{"compound": "gaseous MnCp(C2Me2)(CO)", "system": "name: (2-butyne)(carbonyl)(cyclopentadienyl)manganese", "method": "ωB97X-D3(BJ)", "remark": "a ground state's spin is unsure", "Hirshfeld spin population on the 2-butyne ligand": -0.02, "Hirshfeld spin population of the CO ligand": -0.13}